Simulation summary

a Si dangling bond (backed by three O) with added NH2 near the interface of SiO2 on Si0.75Ge0.25(001) strained to Si (depth in a-SiO2 = 3.6 Å, relative to interface 2) was studied in r2SCAN (remark: one site in one model; the site was built around H, so may be tight; a lower structure may be missing; not checked against measurements), where its NH2 binding energy (positive = bound) vs. the free radical, charge state 0 before and after equals 4.94 eV, its NH2 binding energy (positive = bound), free-radical reference, Fermi level at the top of the Si0.75Ge0.25 valence band equals 4.94 eV, its Eb relative to an isolated NH2 radical (positive if bound), EF at midgap of Si0.75Ge0.25 equals 4.94 eV and its energy released on binding a free NH2 radical, EF at the CBM of Si0.75Ge0.25 equals 4.94 eV.

RuCp2 adsorbed on GaN(0001), with H on three in four of the top Ga atoms (undissociated, 0.95 molecules/nm²) was studied in HSE06-D3//r2SCAN+rVV10 (remark: not checked against measurements; the slab has an unscreened polarization field; a bond of the surface opens), where its electronic adsorption energy ΔE_ads, exothermic negative equals -0.99 eV.

Within rev-vdW-DF2, an ordered monolayer of the alcohol C12H26O (R-OH → RO* + ½ H2, R = dodecyl) on pristine Ta(110) (molecular coverage 5.21 nm⁻², 2 per periodic cell) is found to have a number of gauche defects in the chains of 0 per cell, a ⟨N_bonds⟩ (molecule–surface) of 3 per molecule and an average O(molecule)–Ta(surface) bond distance of 2.23 angstrom.

Within r2SCAN + T-matrix and Boltzmann transport, substitutional Ba in diamond cubic Si [Fd-3m, No. 227] (+1 charge state, 1 unpaired spin, Ba displaced from the lattice site on relaxation, without phonon-carrier scattering) (remark: this method missed its lab check on dopants that give free carriers; leaves out scattering by the defect's spin or reorientation; rough, as an atom is too loosely held to be harmonic) is found to have a κL at 300 K with 1 × 10¹⁷ defects/cm³ of 162 W m-1 K-1, a phonon thermal conductivity at 300 K and a defect density of 1 × 10¹⁸ cm⁻³ of 149 W m-1 K-1, a lattice thermal conductivity κl (300 K, 1e19 defects/cm³) of 104 W m-1 K-1 and a phononic thermal conductivity at 300 K with 1 × 10²⁰ defects per cubic centimeter of 37.3 W m-1 K-1.

A Pt-for-Sn substitution in inverse spinel Zn2SnO4 [P4122, No. 91] (growth conditions chosen to minimise the dopant's formation energy, chemical potentials of 0 eV (Pt) and -3.41 eV (Sn) referenced to the elements) was studied in r2SCAN with HSE06 band edges (remark: not checked against measurements), where its defect formation energy of the +1 charge state for EF at the valence band edge equals -1.07 eV, its defect formation energy of the 0 charge state for EF at the valence band edge equals 0.01 eV and its defect formation energy E^f for a mid-gap Fermi level equals 0.01 eV.

Within PBEsol ΔSCF on r2SCAN+rVV10 geometries, a C atom (in C2H6N; bonded to 3 H and N; one of 2 alike) of the adsorbed product of the step Ti(NMe2)4 → Ti(NMe2)3* + NMe2* on clean (110) surface of GaAs (surface coverage 0.74 nm⁻²) (remark: not checked against measurements; the product may have lower forms) is found to have a C 1s core-level shift vs. C bonded to 3 H and N in gas-phase Ti(NMe2)4, averaged over 8 such atoms of -0.82 eV.

Within a mean-field microkinetic model on optB88-vdW//rev-vdW-DF2 (worse than guessing on published processes), Ir thermal ALD on Ir(111) with IrCl(CO)3 as the precursor and Zn(C2H5)2 as the co-reactant (doses: 10 Pa for 2 s then 100 Pa for 10 s, with 5 s purges) (remark: this model missed its lab check; the model has no sink for the precursor's carbon, so any that stays limits growth; self-limited growth, with solid C favoured) is found to have a net per-cycle Ir growth at 100 °C of 0.23 atoms/nm².

Within harmonic transition-state theory on RPBE//rev-vdW-DF2, decomposition of adsorbed RhCl(PF3)2 to adsorbed RhCl(PF3) and adsorbed PF3 on the Rh(211) surface (remark: a bond is so stretched that an adsorbate may be little more than its pieces; it probably has a faster way to split; no saddle, as the path falls straight to the products) is found to have a log₁₀ of the forward rate constant kf (s⁻¹) at 200 °C of 10.4, a log₁₀ of the forward rate constant kf (s⁻¹) at 300 °C of 10.8 and a log₁₀ of the forward rate constant kf (s⁻¹) at 400 °C of 11.1.

A W-for-Dy substitution in bixbyite Dy2O3 (Wyckoff 8a site with 6 O neighbours, mean distance 2.28 Å, under the most favourable growth conditions, Δμ_W = 0 eV and Δμ_Dy = -4.06 eV relative to the elemental phases) was studied in r2SCAN with HSE06 band edges (remark: the guest's 4f shell is frozen; not checked against measurements), where its defect formation energy of the +1 charge state for EF at the valence band edge equals -1.58 eV, its defect formation energy of the 0 charge state for EF at the valence band edge equals 2.44 eV and its defect formation energy E^f for a mid-gap Fermi level equals 0.32 eV.

An O atom (bonded to 2 In and 1 Ga; to 2 In, 1 Ga and 1 Zn without the defect; 2.29 Å from the defect) at an O vacancy (charge +2; the missing O was bonded to 1 In and 2 Ga; nearest metals Ga at 2.1 Å, Ga at 2.2 Å, In at 2.8 Å, In at 3.4 Å and In at 3.5 Å) in In-Ga-Zn oxide (amorphous, 3:1:1 metal atomic ratio) was studied in HSE06 on r2SCAN geometries (remark: such values missed their lab check; a learned potential made the glass), where its ¹⁷O NMR quadrupolar coupling parameter C_Q equals 5.06 MHz.

Within HSE06, an Y vacancy in cubic Y2O3 (Y site, CN = 6 (O), d_avg = 2.28 Å, M = 1 μB (q = -2), 0 μB (q = -3)) (remark: one charge is never the lowest (negative U); the carrier changes its orbital on the way; the host also self-traps holes; from an extrapolated curve; such barriers missed their lab check, and real ones can be far lower) is found to have a classical activation energy for hole capture at charge -3, from the CC diagram of 0.06 eV.

Cl on C's site next to interstitial F in 4H-SiC [P63mc] (4H polytype, charge +1, spin 1/2, on the hexagonal site of C, about C1 symmetry) was studied in PBEsol on HSE06 geometries, where its summed spin population Σρ(C) equals 0.27 electrons, its summed spin population Σρ(Cl) equals 0.03 electrons, its summed spin population Σρ(F) equals 0.01 electrons and its summed spin population Σρ(Si) equals 0.70 electrons.